[B3LYP-D4/C-PCM with no outer waters] aqueous [Ca(OH)(H2O)6]⁺, capped trigonal prismatic, singlet: length of the O–H bond to the most positive H atom = 0.969 Å, vibrational zero-point energy = 398.5 kJ/mol, coordination number of calcium = 7